First-principles data

1. trigonal MoNiP8 [P-31c], point defect He_i: r²SCAN He binding energy (one added atom) -2.54 eV, relaxation volume Ω_rel of an interstitial helium atom 7.2 Å3, change in the cell's net magnetic moment due to a single helium interstitial 0.00 μB
2. orthorhombic Cd2Zn4(NH2)3F9 [Pmn2_1], (2 0 1) surface: r²SCAN (remark: perhaps lowered by a distortion) specific surface energy 0.4 J m⁻²
3. V2WS4 [P-1], (101) surface: r²SCAN electron work function 4.8 eV
4. BaDyAgSe3 [Cmcm]: r²SCAN (remark: 4f moments left out) magnetic moment per atom 0.0 Bohr magnetons per atom